1. gas-phase dissociative electron attachment e⁻ + HfCl3(OtBu) → HfCl2(OtBu) + Cl⁻: r²SCAN-D4//ωB97X-D3(BJ) (remark: not checked against measurements) thermochemical threshold energy at 0 K 1.74 eV
2. gaseous Se(SiMe3), name: (trimethylsilyl)selenium: binary-encounter-Bethe (BEB) theory on Hartree-Fock orbitals with an ωB97M-V threshold (remark: not checked against measurements) electron-impact ionization rate coefficient (Maxwellian electrons, kT = 2 eV) 5.2e-16 m³/s, electron-impact ionization rate coefficient (Maxwellian electrons, kT = 3 eV) 3.9e-15 m³/s, electron-impact ionization rate coefficient (Maxwellian electrons, kT = 5 eV) 2.4e-14 m³/s, electron-impact ionization rate coefficient (Maxwellian electrons, kT = 10 eV) 1.2e-13 m³/s
3. As-terminated GaAs(001)/Al2O3 heterostructure, Al atom (bonded to 5 O at 1.86 to 1.95 Å; 2.2 Å into the amorphous Al2O3 from the interface) in a stack: r²SCAN ΔSCF on HSE06 geometries (remark: atoms' shifts narrowly missed their lab check; one small model of the interface; the frozen core made Al's shifts 12% off in test molecules) core-level Al 2p binding-energy shift (relative to the mean line inside the amorphous Al2O3) -0.38 eV
4. gaseous NbF5(C2H4), name: (ethylene)pentafluoroniobium: r²SCAN-D4//ωB97X-D3(BJ) (remark: not checked against measurements; DFT may falsely share the charge between the ion's pieces) adiabatic ionization energy (the cation is in loosely held pieces) 9.88 eV
5. an isolated pair of neutral Zn and W atoms, lowest electronic state found, relative to the separate atoms: scalar-relativistic ωB97M-V (remark: not checked against measurements; lacks spin-orbit coupling, which matters here) interaction energy (1.6 Å apart) 12.69 eV, interaction energy (1.8 Å apart) 5.465 eV, interaction energy (2 Å apart) 1.990 eV, interaction energy (2.2 Å apart) 0.403 eV, interaction energy (2.4 Å apart) -0.249 eV
6. SO⁺ + Br + 2e⁻ channel in electron ionization of gaseous SOBr: r²SCAN-D4//ωB97X-D3(BJ) (remark: not checked against measurements) thermochemical threshold energy at 0 K 12.54 eV
7. AlCl3 adsorbed on bare amorphous InGaZnO4, coverage 0.86 per nm², intact: r²SCAN+rVV10 (remark: not checked against measurements; one small patch, and a learned potential made the glass) adsorption energy (against half a free Al2Cl6 molecule) -3.19 eV
8. interfacial O in Mo(110)/bcc Ta(110) matched in a coincidence cell, 0.63 nm² of interface per solute atom, supercell with 9:8 surface cells, rotation angle 19.5°, in-plane strains in Ta of 1.1% and 1.1%: DFT (r2SCAN) (remark: not checked against measurements; an idealized interface, with no sites tried inside the Ta; an atom of the conductor has entered the other material) free-surface segregation energy from an interstitial site in bulk Mo (negative if bound) (solute on the Mo fracture surface) -4.08 eV
9. Cu3 cluster adsorbed on monolayer MoTe2, unreacted with the surface: r²SCAN+rVV10 (remark: this method missed its lab check) energy of the heaped or upright form less the flat-lying form -0.23 eV
10. reaction CH3CHFCH3(g) + e⁻ → CH3CHF⁻(g) + CH3(g), parent molecule: 2-fluoropropane: B2GP-PLYP-D3(BJ)//ωB97X-D3(BJ) (remark: not checked against measurements) thermochemical threshold energy at 0 K 3.81 eV
11. the reaction SiH2Cl2* → SiHCl2* + H* on Mo(111): rev-vdW-DF2 (remark: this method missed its lab check; it probably has a faster way to split) activation barrier from the adsorbed reactant 0.06 eV, energy of the transition state relative to the gas-phase reactant -1.94 eV
12. hydrolysis of the Ga–P bond in the GaP cluster model Ga(OH)2(H2O)-PH2 by H2O in aqueous solution, hydrolysis in pure H₂O, 6 explicit waters in addition to the reactants: ωB97M-V/SMD//B3LYP-D4 (remark: this method missed its lab check; the metal has fewer neighbors than in many solids, so may react far more easily than its film; the metal may hold too few waters; ωB97M-V's barriers on metals are below measured ones) Gibbs energy barrier at 25 °C (largest rise from the reactants or any minimum reached first) 67.7 kJ/mol, log10 of the Eyring rate per bond in s⁻¹ (25 °C, in pure water) 0.9
13. Si–O bond cleavage by aqueous H2F3⁻ in the low-k organosilicate cluster model Si(OSiH3)2(CH3)-OSiH3, associative attack at 1 molar etchant, with 3 more water molecules included explicitly: LC-ωPBE-D3(BJ)/SMD//B3LYP-D4 (remark: this method missed its lab check) Gibbs energy barrier at 25 °C (largest rise from the reactants or any minimum reached first) 78.1 kJ/mol, log10 of the Eyring rate per bond in s⁻¹ (25 °C, 1 mol/L of etchant) -0.9
14. rocksalt-structured AlN with substitutional B at a cation fraction of 4.17%, σ = 0, single SQS configuration, Al46B2N48: HSE06 on r²SCAN+rVV10 geometries (remark: not checked against measurements) highest filled level relative to the wurtzite phase's (aligned at the anions) 0.87 eV, lowest empty level relative to the wurtzite phase's (aligned at the anions) 0.04 eV
15. (21-33) twin boundary in hcp Re: DFT (r2SCAN) (remark: not checked against measurements) work of separation 5.93 J/m²
16. low-cristobalite SiO2(101) (single-silanol coverage: 4.9 nm⁻²), band of the symmetric C-H stretch of CH3 bonded to C (2 modes per cell) at the reacting site after the step O-H* + Hf(MeCp)2Me(OMe) → O-Hf(MeCp)2(OMe)* + CH4, A_cell = 1.6 nm²: r²SCAN+rVV10 (remark: the product may have lower forms) mean length of the stretching bonds 1.094 Å, Cartesian force constant between the bond's two atoms (along the bond) 29.7 eV/Å²
17. Al(C2H5)2Br* on Al-terminated Al3Ta(110): rev-vdW-DF2 (remark: this method missed its lab check on binding energies; some starts fell apart, so it may be short-lived) harmonic free energy of adsorption at 10 Pa (200 °C) -0.34 eV, harmonic free energy of adsorption at 10 Pa (300 °C) -0.06 eV, harmonic free energy of adsorption at 10 Pa (400 °C) 0.22 eV
18. self-trapped holes (a peroxide at charge +2) in amorphous Ga2O3, on atoms within a few Å of an O site at the top of the valence band, originally bonded to Ga at 1.78 Å, Ga at 1.92 Å, Ga at 1.94 Å, Fermi level at the conduction band minimum, against the perfect film: DD-PBE0 (remark: a learned potential made the glass; not checked against measurements, and a related check on crystals missed; a single hole may be bound too weakly; one site in one model; a lower form of another sort isn't counted) formation energy (charge +1) 3.53 eV
19. gas-phase reaction RuCp2 → RuCp + Cp: optB88-vdW//PBE0-D3(BJ) (remark: not checked against measurements) reaction enthalpy at 298 K 561.3 kJ/mol
20. hydrogen transfer from adsorbed Ta(NH3)I2 to the N-terminated ε-TaN(10-11) surface to form adsorbed Ta(NH2)I2: harmonic transition-state theory on RPBE//rev-vdW-DF2 (remark: the barrier may be too low, as DFT didn't follow the whole path; the barrier may be far too high, as the path may not begin at the reactant's lowest pose) log10 of the forward rate constant in s⁻¹ (200 °C) 0.7, log10 of the forward rate constant in s⁻¹ (300 °C) 2.6, log10 of the forward rate constant in s⁻¹ (400 °C) 4.0, log10 of the backward rate constant in s⁻¹ (300 °C, per site at unit coverages) -6.1
21. La-substituted wurtzite GaN (8.33% cation-site substitution), (0001)-oriented film at 0% biaxial strain, single Ga44La4N48 special quasirandom structure: r²SCAN+rVV10 volume per cation site 23.98 Å³, c/a ratio 1.616, mean internal parameter u 0.3787, mean in-plane stress (positive if tensile) 0.0 GPa
22. amorphous InGaZnO_x (In/Ga/Zn molar ratio 5/1/6), In atom (bonded to 6 O; 3.88 Å from the defect) at an O vacancy holding one H (charge +1; as H on metal; the missing O was bonded to 1 In, 1 Ga and 1 Zn; nearest metals Zn at 1.8 Å, Ga at 2.0 Å, In at 2.7 Å, Zn at 3.3 Å and Zn at 3.4 Å): DFT (r2SCAN) (remark: not checked against measurements; a learned potential made the glass; without the cell's charged background, about 0.2 eV higher per unit of positive charge; with the core hole its sign may differ) initial-state In 1s binding-energy shift (relative to its element's mean in the defect-free film) 0.27 eV, initial-state In 1s binding-energy shift (relative to the same atom without the defect) -0.06 eV
23. silver (Fm-3m, No. 225), unsupported (111) film with a thickness of 1.19 nm, made, at 300 K, for charge transport in the [10-1] direction in a slab of 5 atomic planes: DFT (r2SCAN) (remark: not checked against measurements) ballistic conductance per width (Fermi level shifted by -0.2 eV) 13.8 G₀/nm, ballistic conductance per width (Fermi level shifted by -0.1 eV) 14.0 G₀/nm, ballistic conductance per width (Fermi level shifted by +0.1 eV) 14.2 G₀/nm, ballistic conductance per width (Fermi level shifted by +0.2 eV) 14.2 G₀/nm
24. gas-phase dissociative ionization e⁻ + InPhCl2 → InCl2⁺ + Ph + 2 e⁻: r²SCAN-D4//ωB97X-D3(BJ) (remark: not checked against measurements) thermochemical threshold energy at 0 K 11.04 eV
25. Pca2₁ ZrO2 with Sc on 3.12% and Nb on 3.12% of the cation sites, σ = 0, single SQS configuration, Zr30ScNbO64: DFT-PBEsol (remark: not checked against measurements) lattice constant a 5.251 Å, lattice constant b 5.043 Å, lattice constant c 5.065 Å
26. indium zinc oxide (amorphous, 1 In per 3 Zn), Zn atom (neighbours O at 1.89, 1.92, 2.05 and 2.32 Å; nearest metal Zn at 2.83 Å; 2.7 Å from the defect) at an O vacancy (charge +2; the missing O was bonded to 1 In and 3 Zn; nearest metals Zn at 1.9 Å, In at 2.6 Å, Zn at 2.7 Å, Zn at 2.7 Å and Zn at 3.1 Å): LAK ΔSCF on r²SCAN geometries (remark: not checked against measurements; a learned potential made the glass; without the cell's charged background, about 0.2 eV higher per unit of positive charge) core-level Zn 2p binding-energy shift (relative to its element's mean in the defect-free film) -0.04 eV
27. hydroxylated monoclinic HfO2(001), with 7.6 bridging OH per nm², O atom (in C5H7O2; bonded to C; accepting 2 H bonds from O) of reacted acetylacetone (enol) (split into C5H7O2 (on Hf) and H (on O)), coverage 0.95 per nm²: PBEsol ΔSCF on r²SCAN+rVV10 geometries (remark: its lab check passed, but had no case like this; other products may be lower) core-level O 1s binding energy (from the vacuum level of the adsorbate-free surface, calibrated to one measured line) 536.26 eV, core-level O 1s binding-energy shift (relative to the substrate's own line) 0.86 eV
28. O vacancy with added H near the amorphous Al2O3/amorphous InGaZn4O7 interface, z = 2.2 Å into amorphous InGaZn4O7, with z = 0 at interface 1: hybrid DFT (HSE06) (remark: one site in one model; a metastable level; the glass itself may hold the carrier; the passivant doesn't stay bonded at the defect; includes a wider rearrangement of the stack; its depth differs with its charge; this method missed its lab check) transition level above valence band of amorphous InGaZn4O7 (+3/+2) 2.09 eV
29. ruthenium aluminide (Pm-3m, No. 221), Ar bound to the Al vacancy, Ar next to 7 Al and 7 Ru, one Ru atom moved from its own site to a site of Al, including the vacancy's formation, Ar taken from Ar gas, removed Al referred to the pure element: DFT (r2SCAN) (remark: not checked against measurements) solution energy (without zero-point energy) 9.71 eV, solution energy (with zero-point energy) 9.74 eV
30. clean Cu(111) single-crystal surface, ordered monolayer of the sulfonic acid C12H26O3S (R-SO3H → RSO3* + ½ H2, R = dodecyl), 1-molecule cell, 3.64 molecules/nm²: optB88-vdW on rev-vdW-DF2 geometries (remark: not checked against measurements) reaction energy per molecule (from the uncoated surface and the gas, negative if favourable) -2.36 eV
31. amorphous AlF3 model, ligand transfer F* + SiCl4 → Cl* + SiFCl3, which hands Cl to a top Al atom (originally bonded to 5 F), A = 1.39 nm² per surface cell: r²SCAN+rVV10 (remark: not checked against measurements; one site of one small amorphous model) adsorption energy before reaction (negative if bound) -0.74 eV, reaction energy (from the separated reactants to the separated products) -0.22 eV, reaction energy (from the separated reactants to the adsorbed products, before desorption) -0.66 eV, desorption energy of the gaseous product 0.45 eV
32. B-tantalum pentoxide (C2/c, No. 15), C on the Ta site (C_{Ta}): r²SCAN with HSE06 band edges (remark: such peaks were too low in GaN; this method missed its lab check on levels) emission peak if radiative (electron capture at charge 0) 2.20 eV